Computed values

A neutral Sn vacancy (site 3 of 4) in Sn4GeS3Te2 (Cm) (30-atom cell, from the pure elements) was studied in r²SCAN (remark: doubtful: it includes the strain energy of another functional's geometry), where its formation energy equals 0.03 eV.
A neutral As interstitial in Ta₂Nb₄AsP₅ (Cm, no. 8) (36-atom cell, chemical potentials of the pure elements) was studied in optB88-vdW (remark: doubtful: it includes the strain energy of another functional's geometry), where its formation energy equals 5.30 eV.